Computed values

Task: estimate the r²SCAN result for a Ga atom (neighbours O at 1.83, 1.83, 1.85 and 1.92 Å; nearest metal Zn at 3.02 Å) in amorphous InGaZnO4 of low density (5.24 g/cm³) (defect-free, quenched sample 6) (remark: not checked against measurements; a learned potential made the glass).
Answer: Ga 1s binding energy shift in the initial-state approximation, relative to the Ga mean in the pristine film -0.13 eV

Q: What does r²SCAN give for a Ga atom (neighbours O at 1.84, 1.93, 1.96 and 2.08 Å; H at 1.60 Å; nearest metal Ga at 2.86 Å; 1.6 Å from the defect) at interstitial H (charge -1; as H on metal; nearest metals Ga at 1.6 Å, Ga at 1.7 Å, Ga at 2.9 Å, Ga at 3.1 Å and Ga at 3.2 Å) in amorphous indium gallium zinc oxide with an atomic ratio of In:Ga:Zn = 1:4:1 (remark: not checked against measurements; a learned potential made the glass; usually not the lowest form at this charge; without the cell's charged background, about 0.2 eV higher per unit of positive charge; with the core hole its sign may differ)?
A: The Ga 1s binding energy shift in the initial-state approximation, relative to the Ga mean in the pristine film is 0.02 eV and the initial-state gallium 1s core-electron binding energy minus that of the same atom without the defect is -0.09 eV.

Task: estimate the r²SCAN result for a Ga atom (bonded to 5 O; 3.90 Å from the defect) at an O vacancy holding one H (charge -1; as H on metal; the missing O was bonded to 3 In; nearest metals Ga at 1.6 Å, In at 2.1 Å, In at 2.1 Å, In at 2.2 Å and In at 3.9 Å) in amorphous indium gallium zinc oxide with an atomic ratio of In:Ga:Zn = 10:1:1 (remark: not checked against measurements; a learned potential made the glass; it may ionize in a larger cell; metals trap two of the electrons, and in HSE06 such forms are almost never as stable as charge +1; without the cell's charged background, about 0.2 eV higher per unit of positive charge; with the core hole its sign may differ).
Answer: Ga 1s binding energy shift in the initial-state approximation, relative to the Ga mean in the pristine film 0.10 eV and initial-state gallium 1s core-electron binding energy minus that of the same atom without the defect 0.11 eV

Q: What does r²SCAN give for a Ga atom (bonded to 4 O; 2.52 Å from the defect) at interstitial H (charge +1; as a hydroxyl; nearest metals Zn at 2.4 Å, In at 2.5 Å, Ga at 2.5 Å, Ga at 2.5 Å and Zn at 2.6 Å) in amorphous In-Ga-Zn oxide (In:Ga:Zn = 2:1:2) (remark: not checked against measurements; a learned potential made the glass; without the cell's charged background, about 0.2 eV higher per unit of positive charge; with the core hole its sign may differ)?
A: The Ga 1s binding energy shift in the initial-state approximation, relative to the Ga mean in the pristine film is 0.22 eV and the initial-state gallium 1s core-electron binding energy minus that of the same atom without the defect is 0.24 eV.

Task: estimate the r²SCAN result for a Ga atom (bonded to 5 O; 3.77 Å from the defect) at an O vacancy (charge 0; the missing O was bonded to 1 In, 2 Ga and 1 Zn; nearest metals Ga at 1.6 Å, In at 1.7 Å, Ga at 2.5 Å, Zn at 2.6 Å and In at 3.8 Å) in amorphous indium gallium zinc oxide with an atomic ratio of In:Ga:Zn = 1:2:1 (remark: not checked against measurements; a learned potential made the glass; with the core hole its sign may differ).
Answer: Ga 1s binding energy shift in the initial-state approximation, relative to the Ga mean in the pristine film -0.06 eV and initial-state gallium 1s core-electron binding energy minus that of the same atom without the defect 0.09 eV

Q: What does r²SCAN give for a Ga atom (bonded to 4 O; 3.98 Å from the defect) at interstitial H (charge -1; as a hydroxyl; nearest metals Zn at 2.4 Å, In at 2.6 Å, In at 2.8 Å, In at 2.9 Å and In at 3.1 Å) in amorphous indium gallium zinc oxide with an atomic ratio of In:Ga:Zn = 5:1:6 (remark: not checked against measurements; a learned potential made the glass; metals trap two of the electrons, and in HSE06 such forms are almost never as stable as charge +1; includes a lasting rearrangement of the glass; without the cell's charged background, about 0.2 eV higher per unit of positive charge; with the core hole its sign may differ)?
A: The Ga 1s binding energy shift in the initial-state approximation, relative to the Ga mean in the pristine film is -0.04 eV and the initial-state gallium 1s core-electron binding energy minus that of the same atom without the defect is -0.04 eV.

Q: What does r²SCAN give for a Ga atom (bonded to 4 O; to 5 O without the defect; 2.72 Å from the defect) at interstitial H (charge -1; as a hydroxyl; nearest metals Ga at 2.3 Å, In at 2.6 Å, Ga at 2.7 Å, In at 3.0 Å and Ga at 3.5 Å) in amorphous In-Ga oxide (In:Ga = 2:1) (remark: not checked against measurements; a learned potential made the glass; it may ionize in a larger cell; metals trap two of the electrons, and in HSE06 such forms are almost never as stable as charge +1; includes a lasting rearrangement of the glass; without the cell's charged background, about 0.2 eV higher per unit of positive charge; with the core hole its sign may differ)?
A: The Ga 1s binding energy shift in the initial-state approximation, relative to the Ga mean in the pristine film is 0.22 eV and the initial-state gallium 1s core-electron binding energy minus that of the same atom without the defect is -0.10 eV.

Q: What does r²SCAN give for a Ga atom (bonded to 5 O; 3.53 Å from the defect) at an O vacancy holding one H (charge -1; as H on metal; the missing O was bonded to 1 In and 2 Ga; nearest metals Ga at 1.6 Å, Ga at 2.2 Å, In at 2.5 Å, Ga at 2.7 Å and Ga at 3.5 Å) in amorphous In-Ga-Zn oxide (In:Ga:Zn = 2:3:1) (remark: not checked against measurements; a learned potential made the glass; it may ionize in a larger cell; metals trap two of the electrons, and in HSE06 such forms are almost never as stable as charge +1; without the cell's charged background, about 0.2 eV higher per unit of positive charge; with the core hole its sign may differ)?
A: The Ga 1s binding energy shift in the initial-state approximation, relative to the Ga mean in the pristine film is -0.80 eV and the initial-state gallium 1s core-electron binding energy minus that of the same atom without the defect is -0.27 eV.